At the r²SCAN ΔSCF level, the Ir$_{i}$ defect in hexagonal GaN (charge +1, atom: N with 1 Ir at 1.81 Å and 2 Ga at 1.87 to 1.94 Å, 1.8 Å from the defect) (remark: such values missed their lab check) shows an initial-state N 1s binding-energy shift with respect to the pristine crystal of 1.01 eV. According to HSE06, a Si dangling bond (backed by two Si and one Ge, a centre of the Pb family) near the interface of SiO2 on Si0.5Ge0.5(001) strained to Si (0.9 Å into the Si0.5Ge0.5 from interface 1) (remark: one site in one model; one charge is only metastable; this method failed its lab check on Si and SiC) has a trap energy E$_{T}$ − E$_{v}$ in Si$_{0.5}$Ge$_{0.5}$ band-edge reference, vertical transition +1 → 0 of -0.11 eV, a lattice relaxation energy following the vertical +1 → 0 transition of 0.26 eV and a ΔQ = (Σ m$_{i}$ ΔR_i²)^½ between charge states +1 and 0 of 2.4 amu^½ Å. At the LDA on r²SCAN+rVV10 geometries level, a vacuum-separated ZrO$_{2}$ (110) slab containing 6 cation planes and constructed from the tetragonal structure (space group P42/nmc) (indexing cell 3.6 Å × 3.6 Å × 5.2 Å, H$_{2}$O uptake of 2 per 26 Å² per side) (remark: the same calculation in r2SCAN+rVV10 missed its lab check) shows a surface formation energy (mean of both faces, relative to the crystal and free H2O at 0 K) of -0.6 J/m² and an integral adsorption energy per H$_{2}$O, starting from the uncovered film (negative for exothermic uptake) of -2.295 eV. At the PBEsol level, the band of the antisymmetric Ru-C stretch of CH bonded to two C and Ru (mixed with the skeletal bend at CH bonded to two C and Ru; one mode per cell) at the reacting site after the step O-H* + Ru(EtCp)(dmpd) → O-Ru(EtCp)* + Hdmpd (dmpd = 2,4-dimethylpentadienyl) on (101) surface of α-cristobalite SiO$_{2}$ with 4.9 Q³ silanols/nm² (lateral cell size 1.6 nm²) (remark: the product may have lower forms) shows an average interatomic distance in the bonds that stretch of 2.084 Å. According to r²SCAN+rVV10, an α-In2Se3-type monolayer of Ga2Se3 (at +1% biaxial strain, uniform polarization reversal at fixed lattice, at the transition state) (remark: not checked against measurements) has a shortest gallium–selenium distance for 4-coordinate gallium of 2.31 Å, a maximum Ga-Se distance for Ga with 4 neighbors of 2.48 Å, a shortest gallium–selenium distance for 6-coordinate gallium of 2.41 Å and a maximum Ga-Se distance for Ga with 6 neighbors of 3.13 Å. At the B2GP-PLYP-D3(BJ)//ωB97X-D3(BJ) level, the gas-phase dissociative electron attachment e⁻ + GeCl2(PH3) → GeCl(PH3) + Cl⁻ (remark: not checked against measurements) shows a thermochemical threshold E$_{th}$(0 K) of 0.38 eV. At the ωB97M-V//PBE0-D3(BJ) level, gaseous IrCl(PF3)2 shows a spin multiplicity 2S+1 of the electronic ground state of 1. According to RPBE//r²SCAN+rVV10, the reaction HfCp2Me2 → C12H15Hf* + H* (by C-H scission; HfCp2Me2 = bis(cyclopentadienyl)dimethylhafnium) on bare Ru(0001) surface (lateral cell area: 1.01 nm²) (remark: r2SCAN+rVV10 missed its lab check on barriers; a lower path may exist) has an activation energy from the adsorbed state of 0.54 eV and a TS energy relative to separated reactants of 0.88 eV. According to HSE06 on r²SCAN geometries, a Ga atom (bonded to 4 O; 2.37 Å from the defect) at interstitial H (charge -1; as a hydroxyl; nearest metals Ga at 2.4 Å, In at 2.6 Å, In at 2.6 Å, In at 2.6 Å and In at 2.9 Å) in In-Ga-Zn oxide (amorphous, 2:2:1 metal atomic ratio) (remark: such values missed their lab check; a learned potential made the glass; it may ionize in a larger cell; metals trap two of the electrons, and in HSE06 such forms are almost never as stable as charge +1) has a ⁷¹Ga NMR quadrupolar coupling parameter C_Q of -8.2 MHz. According to HSE06, an N vacancy near the interface of Si3N4 on the polar faces of Al0.25Ga0.75N (1.8 Å into the amorphous Si3N4 from interface 2, the N face, (000-1), of Al0.25Ga0.75N against Si3N4, at a site bonded to 3 Si) (remark: one site in one model) has a net spin polarization N↑ − N↓ in charge state +2 of 1 μ_B, a shortest distance between Si atoms on opposite sides of the vacancy, charge state +2 of 4.37 Å and a Hirshfeld spin population of the most spin-polarized atom, Si, charge state +2 of 0.61 μ_B. According to r2SCAN, a Zn atom (neighbours O at 1.97, 1.97 and 2.13 Å; nearest metal Ga at 2.84 Å; 1.9 Å from the defect) with the most spin in its sphere at an O vacancy (charge +1; the missing O was bonded to 2 In, 1 Ga and 1 Zn; nearest metals Zn at 1.9 Å, In at 2.2 Å, Ga at 2.4 Å, In at 2.6 Å and Zn at 3.1 Å) in In-Ga-Zn oxide (amorphous, 2:1:2 metal atomic ratio) (remark: a learned potential made the glass; it may ionize in a larger cell; this form is never the stable one in HSE06) has a s-channel spin population in the atom's projector augmented-wave sphere of 0.087 electrons, a spin-up minus spin-down p occupancy of the atom's PAW sphere of 0.044 electrons and a d-projected spin population within the atomic PAW sphere of -0.003 electrons. At the r²SCAN on r²SCAN+rVV10 geometries level, a C atom (bonded to 2 C and N, and to Mo of the surface) of intact adsorbed aniline on pristine Mo(110) (θ = 0.89 nm⁻²) shows a Q$_{Bader}$ of C (ground state) of 0.16 e, a final-state partial charge on C from Bader analysis, including the charge of the core hole of -0.87 e and an adsorbate Bader electron gain in the core-hole state (overstates charge transfer) of 0.88. According to r²SCAN with semicore states, an In atom (bonded to 6 O at 2.14 to 2.39 Å) in In-Ga-Zn oxide (amorphous, 3:1:2 metal atomic ratio) (no defects, quench #6) (remark: such values missed their lab check, which had only other elements; a learned potential made the glass) has a ¹¹⁵In nuclear quadrupole coupling constant (C_Q) of 190 MHz. At the HSE06 ΔSCF on r²SCAN+rVV10 geometries level, a Cl atom (in AlClH2N; bonded to Al; accepting 2 H bonds from N) of the adsorbed product of the step N-AlMeCl* + NH3 → N-AlCl(NH2)* + CH4 (earlier: AlMe2Cl monomer binds at N-H and loses Me as CH4) on AlN(10$\bar{1}$0) fully covered with Al-NH$_{2}$ and N-H groups (one NH$_{2}$ per top Al, one H per top N) (θ = 1.08 nm⁻²) (remark: its lab check passed, but had no case like this; the product may have lower forms) shows a Cl 2p3/2 core-level binding energy (CLBE, from the surface's pre-adsorption vacuum level, aligned to one measured peak) of 203.34 eV. At the RPBE//rev-vdW-DF2 level, the MoH$_{2}$ adsorbate on the mixed molybdenum/nitrogen termination of beta-Mo$_{2}$N(001) (remark: the same calculation in rev-vdW-DF2 missed its lab check) shows an energy of formation from Mo(s) and H$_{2}$(g) of 0.70 eV. According to HSE06 + Boltzmann transport with a constant mean free path, Ge1 Sc1 in Cmcm, no. 63 (r2SCAN-optimized geometry with lattice parameters c < a < b) (remark: the same calculation in r2SCAN missed its lab check; so anisotropic that a polycrystal's value can lie far from the mean) has an initial slope dρ_H/dB of the ordinary Hall resistivity for B ∥ a at 295 K (negative if electron-like) of -0.656 ×10⁻¹⁰ m³/C, a weak-field ordinary Hall coefficient at 295 K with the magnetic field along the b axis of 1.76 ×10⁻¹⁰ m³/C, a weak-field ordinary Hall constant at 295 K for a c-axis field (positive if hole-like) of 6.71 ×10⁻¹⁰ m³/C and an ordinary Hall coefficient R$_{0}$ in the weak-field limit at 295 K, averaged over directions (negative for electron-like carriers) of 2.60 ×10⁻¹⁰ m³/C. At the r²SCAN-D4//ωB97X-D3(BJ) level, the gas-phase dissociative ionization e⁻ + iPrNH2 → CH3CHNH2⁺ + CH3 + 2 e⁻ (parent molecule: isopropylamine) shows a thermochemical threshold E$_{th}$(0 K) of 8.90 eV. According to DD-PBE0 on HSE06 geometries, a vacancy of O next to a vacancy of O in monoclinic HfO2 in P21/c (charge +1, spin 1/2, on the O site with 4 Hf at a mean 2.20 Å and the O site with 3 Hf at a mean 2.08 Å, about C1 symmetry, nucleus: O with 4 Hf at 2.16 to 2.27 Å, 6.05 Å from the atom with the most spin) has an isotropic ¹⁷O HFCC of -8.80 MHz, an axial component of the ¹⁷O hyperfine tensor, (A∥ − A$_{iso}$)/2 of -1.22 MHz, an electric quadrupole interaction constant eQV_zz/h of O-17 of -0.96 MHz and a net unpaired spin inside the atomic Voronoi polyhedron of 0.007 electrons. According to ωB97M-V/C-PCM//B3LYP-D4, acid hydrolysis of the Ge–O bond in the GeO$_{2}$ cluster model Ge(OH)F$_{2}$-OGe(OH)$_{3}$ by aqueous H$_{3}$O⁺ (3 added explicit waters, c(etchant) = 1 mol/L, along the associative path) (remark: this method missed its lab check; the change with temperature is unreliable; probably too high, as the hydronium must stay beside the bond) has a log10 k (Eyring, per bond, k in s⁻¹, 80 °C, 1 M etchant) of 1.2 and a log10 k (Eyring, per bond, k in s⁻¹, 160 °C, 1 M etchant) of 1.1. At the LAK on r²SCAN geometries level, an O atom (bonded to 2 In and 1 Ga; 3.08 Å from the defect) at an O vacancy holding one H (charge +1; as H on metal; the missing O was bonded to 2 In and 1 Ga; nearest metals Ga at 1.6 Å, In at 2.2 Å, In at 2.6 Å, In at 3.2 Å and In at 3.6 Å) in amorphous In-Ga-Zn oxide (In:Ga:Zn = 3:1:1) (remark: such values missed their lab check; a learned potential made the glass) shows a ¹⁷O quadrupole coupling constant (C_Q) of 5.03 MHz. According to r²SCAN+rVV10, wz-AlN:Mg,Si with 16.7% Mg and 16.7% Si as percentages of all cation sites ((0001) growth plane, -3% biaxial strain, one quasi-random Al$_{32}$Mg$_{8}$Si$_{8}$N$_{48}$ simulation cell, free of domain walls) has a clamped-ion contribution to the piezoelectric constant e33 of -0.55 C/m², an internal-strain contribution to the piezoelectric constant e33 of 1.48 C/m² and a clamped-ion elastic stiffness constant c33 of 531 GPa. According to r2SCAN, Mn at the Cu/β-Si$_{3}$N$_{4}$ coincidence phase boundary, (111) plane of Cu against (0001) plane of β-Si$_{3}$N$_{4}$ (one solute per 0.50 nm² of interface, lattice-matched at 9:1 surface cells with a 0° twist, mismatch strain of -0.3% and -0.3% taken up by Si$_{3}$N$_{4}$) (remark: not checked against measurements; an idealized interface, with no sites tried inside the Si3N4; the conductor would break within itself first; the fracture surfaces are metastable) has a surface segregation energy, substitutional solute in bulk Cu to the Cu fracture surface, negative if bound of -0.19 eV. According to HSE06 ΔSCF, a Ga atom (bonded to 4 O at 1.86 to 1.93 Å and 1 F at 1.91 Å; bonded to the added F; 0.8 Å into the amorphous InGaZnO4 from the interface) at an O vacancy with added F (charge +1; 2.3 Å into the amorphous InGaZnO4 from the interface) in a stack of Al$_{2}$O$_{3}$ on InGaZnO$_{4}$ (both amorphous) (remark: atoms' shifts narrowly missed their lab check; one small model of the interface) has a XPS binding-energy shift of Ga 2p from the same atom's defect-free value of 0.74 eV. At the r²SCAN-D4//ωB97X-D3(BJ) level, the gas-phase dissociative electron attachment e⁻ + AlMe3(thf) → AlMe2(thf)⁻ (as loosely held pieces) + CH3 (thf: tetrahydrofuran) (remark: not checked against measurements) shows a thermochemical threshold E$_{th}$(0 K) of 3.25 eV. According to HSE06-D3//r²SCAN+rVV10, atomic Cl adsorbed on bare 4H-SiC(11-20) (coverage 0.93 per nm²) (remark: the same calculation in r2SCAN+rVV10 missed its lab check) has an adsorption energy, defined as E(adsorbate/surface) − E(surface) − E(free adsorbate) of -3.52 eV and an adsorption energy using one-half the total energy of free Cl$_{2}$ as the zero of -2.20 eV. At the ωB97M-V/SMD//B3LYP-D4 level, the second transition state in the aqueous oxidation of the Si-Ge bond of SiH-Ge at a corner of a ten-atom cage cut from silicon and capped with H, as on a (111) face, with Si elsewhere (a cluster model of SiGe) by H2O2 (3 further explicit waters, etchant at 1 mol/L, multistep oxidation; at this point: Ge-O forms, Si-Ge breaks, O-O breaks and H transfer) shows a WBI of the Si–Ge bond to the leaving group of 0.70, a q$_{IAO}$(central Si) of 0.48 e and an intrinsic atomic orbital (IAO) charge of the departing germanium of 0.04 e. At the r2SCAN level, an O atom (bonded to 1 Ga and 3 Zn; 2.78 Å from the defect) at an O vacancy holding two H (charge +2; as one H on metal and a hydroxyl; the missing O was bonded to 2 Ga and 1 Zn; nearest metals Ga at 1.7 Å, Ga at 2.1 Å, Zn at 2.2 Å, Zn at 3.3 Å and Zn at 3.5 Å) in amorphous Ga-Zn-O with Ga:Zn = 1:1 (remark: not checked against measurements; a learned potential made the glass; without the cell's charged background, about 0.2 eV higher per unit of positive charge; with the core hole its sign may differ) shows an O 1s binding energy shift without final-state effects, relative to the O average in the defect-free film of 0.44 eV and an initial-state O 1s core-level shift (CLS) from the same atom's binding energy in the pristine structure of 0.16 eV. At the CCSD(T)//ωB97X-D3(BJ) level, the fragmentation of an isolated FeF$_{2}$(CO) molecule into FeF$_{2}$⁻ and CO upon electron attachment (remark: not checked against measurements; spin-contaminated) shows a thermochemical threshold E$_{th}$(0 K) of -0.93 eV. According to PW6B95-D3(BJ)//ωB97X-D3(BJ), the encounter complex for gas-phase conversion of AlH(CH$_{3}$)$_{2}$ and BH$_{3}$ into AlH$_{2}$(CH$_{3}$) and BH$_{2}$CH$_{3}$ by ligand exchange (multiplicity: singlet) (remark: not checked against measurements) has an enthalpy relative to the separated reactants at 298 K of -182.8 kJ/mol. According to RPBE-D3//r²SCAN+rVV10, HCl adsorbate on non-crystalline Al$_{2}$O$_{3}$ with an areal density of 7.2 OH groups per nm² (coverage 0.90 per nm², reacted: split into Cl (on Al) and H (on O), 1 Cl-H bond opened) (remark: not checked against measurements; one small patch, and a learned potential made the glass; the surface is metastable, as it has a lower form; other products may be lower) has an adsorption energy with surface reaction, referenced to the gas-phase molecule (exothermic negative) of -1.24 eV. At the B2GP-PLYP-D3(BJ)//ωB97X-D3(BJ) level, gaseous Ru(PH3) (name: (phosphine)ruthenium) (remark: not checked against measurements; a species has a lower, rearranged form; a ground state's spin is unsure) shows an EA_ad of 0.59 eV. According to RPBE, interstitial C at the coincidence interface of B20 CoSi(001) with Ru(0001) (one solute atom per 0.96 nm², matched at 5:15 surface cells, rotated by 11.6°, Ru strained by 2.5% and -1.4%) (remark: not checked against measurements; an idealized interface, with no sites tried inside the Ru; the interface was relaxed in a higher electronic state) has a segregation energy at the most stable site, relative to an interstitial site in bulk CoSi (negative = favourable) of -3.07 eV.